harmonic transition-state theory on RPBE//rev-vdW-DF2 predicts that the reaction MoCp(CO)2* → Mo(CO)2* + (Cp)* on Mo(111) (remark: DFT didn't follow the whole path) has a log10 of the forward rate constant in s⁻¹ (200 °C) of 2.4, a log10 of the forward rate constant in s⁻¹ (300 °C) of 4.4, a log10 of the forward rate constant in s⁻¹ (400 °C) of 5.8 and a log10 of the backward rate constant in s⁻¹ (300 °C, per site at unit coverages) of 1.0.